DFT results

Task: estimate the r²SCAN+rVV10 result for a shorted capacitor of tetragonal (P4mm) BaTiO3 (001) between Co-ended CoAl(001) electrodes (16 cation planes thick, ending in TiO2 below and BaO above, CsCl-type CoAl strained to fit the film, abrupt single-domain model, polarized toward the top interface, planes counted from the interface that the polarization points away from) (remark: not checked against measurements).
Answer: mean cation Bader charge q_Bader in cation plane 13 2.30 e, mean cation Bader charge q_Bader in cation plane 14 1.56 e, mean cation Bader charge q_Bader in cation plane 15 2.26 e and mean cation Bader charge q_Bader in cation plane 16 1.39 e

Q: What does r²SCAN+rVV10 give for a short-circuited Au(001)/BaTiO₃(001)/Au(001) capacitor with a tetragonal P4mm film (16 cation planes thick, ending in TiO2 below and BaO above, fcc Au strained to fit the film, abrupt single-domain model, polarized toward the top interface, reached by spontaneous reversal from the opposite polarity, planes counted from the interface that the polarization points away from) (remark: not checked against measurements)?
A: The mean cation Bader charge q_Bader in cation plane 13 is 2.29 e, the mean cation Bader charge q_Bader in cation plane 14 is 1.57 e, the mean cation Bader charge q_Bader in cation plane 15 is 2.28 e and the mean cation Bader charge q_Bader in cation plane 16 is 1.56 e.